Calculated properties

## Y2AgGa9 (space group P4/mmm)
r²SCAN results
density of states within about 0.4 eV of the Fermi level: 0.279 states/eV per atom

## RbNa2AcI6 (space group R3), neutral vacant iodine site (3-fold site), 30-atom simulation cell
r²SCAN results
mean outward shift of the defect site's first shell of neighbours: -0.365 Å
largest shift of a host atom: 1.762 Å

## ordered In0.125Ga0.875P (space group I-4m2), germanium replacing phosphorus (next to 4 Ga), 1-in-16 replacement
DD-PBE0 results
remark: doubtful
net spin moment of the cell: 1 μB

## scheelite LiYF4, hafnium replacing yttrium, 1-in-4 replacement
TASK results
theoretical widest gap near the Fermi level: 7.777 eV
theoretical gap between filled and empty levels: 2.018 eV
experiment: undoped LiYF4 (I41/a): band gap = 10.48 eV

## La2In (space group Pnma), (010)-oriented surface, film 11.1 angstroms in thickness
BEEF-vdW results
work function: 3.26 eV

## LiNbFeSn (space group F-43m), cobalt replacing iron, 1-in-8 replacement
r2SCAN+rVV10 results
remark: doubtful
net spin moment of the cell: 0.333 μB
largest spin moment on one atom: 1.424 μB

## Pb7S2Se3Te2 (space group P-1), bromine replacing selenium (site 1 of 2), 1-in-6 replacement
GGA-PBEsol results
substitution energy: -0.10 eV

## La4Pt3Ni (space group Pmm2), gold replacing nickel, 1-in-4 replacement
r²SCAN results
substitution energy: -1.28 eV

## CoCu (space group P4/nmm), (100) surface, 7.1 Å film
GGA-PBEsol results
surface energy: 2.29 J/m²

## Ni3InN (space group Pm-3m), phosphorus replacing nitrogen, with 25% phosphorus
r2SCAN-L results
density of states within about 0.4 eV of the Fermi level: 0.450 states/eV per atom

## BaCrS3 (space group P63/mmc), (10-10)-oriented surface, film 11.4 angstroms in thickness
HSE results
density of states within about 0.2 eV of the Fermi level: 0.104 states/eV per atom
spin polarisation near the Fermi level: 70.85 %
largest spin moment on one atom: 2.415 μB

## CdAs2 (space group I4122), bromine replacing arsenic, 1-in-16 replacement
PET-MAD-S 1.6 (machine-learned potential) results
substitution energy: 0.63 eV

## Hf3TaS2Te6 (space group P2/m)
rVV10 results
volume: 28.6 Å³ per atom

## SrMg5In2 (space group Immm), (010)-oriented surface, film 13.0 angstroms in thickness
GGA-PBEsol results
surface energy: 0.68 J/m²

## Ca2CoNi3As4 (space group P-4m2)
GGA-PBEsol results
density of states within about 0.4 eV of the Fermi level: 0.566 states/eV per atom
spin polarisation near the Fermi level: -13.03 %
largest spin moment on one atom: 0.976 μB

## TaPt (space group P4/nmm)
HSE12s results
density of states within about 0.2 eV of the Fermi level: 0.334 states/eV per atom
mean Fermi velocity: 7.202 10⁵ m/s

## FeZn2 (space group I4/mmm), (110)-oriented surface, film 5.5 angstroms in thickness
LDA results
remark: doubtful
spin polarisation near the Fermi level: -55.59 %

## HfNb5B4 (space group P4/m)
r²SCAN results
density of states within about 0.4 eV of the Fermi level: 0.400 states/eV per atom
energy of mixing from Nb3B2 and Hf3B2 in the P4/mbm structure: 14.47 meV/atom

## Cu8Ti3 (space group C2/m)
optPBE-vdW results
remark: doubtful: it includes the strain energy of another functional's geometry
formation energy: -0.04 eV per atom

## Ru3CuAl2 (space group P-3m1), (10-10)-oriented surface, film 7.3 angstroms in thickness
r2SCAN+D3(BJ)-ATM results
remark: doubtful: it includes the strain energy of another functional's geometry
surface energy: 2.49 J/m²

## Ni2AuCu (space group I-4m2), (100) surface, 7.3 Å film
HSE results
remark: doubtful: it includes the strain energy of another functional's geometry
surface energy: 0.98 J/m²

## Mo2Sb3 (space group C2/m)
HSE results
theoretical band gap: 0.00 eV

## Ca10LiIn (space group P-1)
GGA-PBEsol results
theoretical band gap: 0.00 eV

## Ru4PdSi5 (space group P4/mmm), (110)-oriented surface, film 8.3 angstroms in thickness
HISS results
theoretical band gap: 0.00 eV

## KC2N2I (space group C2/m)
r²SCAN results
shear modulus (Hill average): 4.68 GPa
Young's modulus (Hill average): 12.54 GPa
Poisson's ratio (Hill average): 0.340
longitudinal speed of sound in a polycrystal: 2.825 km/s
transverse speed of sound in a polycrystal: 1.392 km/s
elastic Debye temperature: 159.2 K

## SrTcO3 (space group Imma), neutral vacant oxygen site (6-fold site), 30-atom simulation cell
r2SCAN+D3(BJ) results
density of states within about 0.4 eV of the Fermi level: 0.527 states/eV per atom

## ordered W0.8Mo0.2 (space group I4/m), (100)-oriented surface, film 3.5 angstroms in thickness
r2SCAN+rVV10 results
surface energy: 3.95 J/m²

## GeSbTe3 (space group R-3), 2D form, 1 ML
r2SCAN+D3(BJ) results
ionization potential: 5.06 eV

## Ge3S2I2 (space group C2/m), 2D form, 1 ML
r²SCAN results
remark: doubtful: it includes the strain energy of another functional's geometry
formation energy: -0.26 eV per atom

## Rb4K2AsBi (space group P3m1)
r2SCAN+rVV10 results
remark: doubtful: it includes the strain energy of another functional's geometry
energy of mixing from K6AsBi and Rb6AsBi in the P-6m2 structure: 12.96 meV/atom

## Ni2As (space group Fm-3m), (111) surface, 9.3 Å film
GGA-PBEsol results
work function: 4.81 eV

## AlB2N3 (space group P63/mcm), 2D form, 2 ML
rVV10 results
ionization potential: 5.44 eV